## slab model of the tetragonal HfO2 (110) surface (P42/nmc, free-standing, 8 cation layers), indexed on a 3.6 × 3.6 × 5.2 Å cell, with 2 × (O replaced by 2 F) on each face per 26 Å² cell
r²SCAN+rVV10 results
remark: not checked against measurements
energy of the uncleaved crystal above the bulk monoclinic phase (space group P21/c): 127.8 meV per cation